First-principles data

## AsTe2 [P-3m1]
HSE06 hybrid DFT results
calculated bandgap energy: 0.00 eV

## BaGe2Te3 [P-3m1]
rVV10+SOC results
lowest q = 0 optical phonon frequency ν_opt (minus sign if imaginary): -61.86 cm⁻¹

## Be2Cd4SeTe5 [P3m1]
r2SCAN meta-GGA results
average volume per atom: 29.8 Å³ per atom

## Ge3TeSe8 [R-3m], on the lattice of Sn3TeSe8
r²SCAN+rVV10 results
mean nearest-neighbour (NN) spacing: 2.648 angstrom
Ge-site bond length averaged over the 6 nearest neighbours: 2.638 angstrom

## ScInAlN3 [P3m1], +1% biaxial strain in the (0001) plane
DFT (PBEsol) results
energy relative to the unstrained structure: 3.160 meV per atom
average in-plane stress (σxx + σyy)/2 (tensile > 0): 4.749 GPa

## CaLa2ZrO6 [R-3]
SG4 results
orientationally averaged effective hole mass (harmonic average): 1.954 mₑ
polycrystalline shear modulus in the Voigt-Reuss-Hill approximation: 56.49 GPa
modulus of elasticity (Hill average): 142.4 GPa
second-order elastic constant C11: 220.7 GPa
second-order elastic constant C12: 98.24 GPa

## NaMgBi [F-43m]
PET-OMAD-S+D3(BJ) (machine-learned potential) results
bulk elastic modulus: 31 GPa

## La3YSc4S12 [Pm]
vdW-DF2 results
remark: doubtful: it includes the strain energy of another functional's geometry
ΔHf: -2.37 eV/atom

## Mg2SeTe [R-3m]
DFT-LDA results
average volume per atom: 22.3 Å³ per atom

## VSiGe [P3212]
LAK results
density of states within about 0.2 eV of the Fermi energy: 0.516 states/eV per atom

## GeSi9C2 [Pmm2], +2.4% uniaxial strain along [100]
DFT (PBEsol) results
density of states within about 0.4 eV of the Fermi energy: 0.067 states/eV per atom
energy relative to the unstrained structure: 3.919 meV per atom
uniaxial stress (+ tensile, − compressive): 3.300 GPa

## SrCu2SiS3Se [P1], -0.8% biaxial strain in the (001) plane
PET-OMat-S (machine-learned potential) results
energy relative to the unstrained structure: 1.002 meV per atom
average in-plane stress (σxx + σyy)/2 (tensile > 0): -0.931 GPa

## NbSiSb [P4/nmm]
PET-MAD-S 1.6 (machine-learned potential) results
polycrystalline shear modulus in the Voigt-Reuss-Hill approximation: 96.22 GPa
modulus of elasticity (Hill average): 229.2 GPa
second-order elastic constant C11: 219.8 GPa
second-order elastic constant C12: 97.06 GPa
second-order elastic constant C13: 63.66 GPa
second-order elastic constant C33: 226.3 GPa

## Zr2SnSe5Te [Cm]
HSE06+D3(BJ) results
calculated bandgap energy: 0.45 eV

## TiSnO4 [I41md]
r2SCAN meta-GGA results
remark: doubtful: two programs disagree under PBEsol
static k value: 98.3

## Hf2W [I4/mmm]
r2SCAN meta-GGA results
calculated bandgap energy: 0.00 eV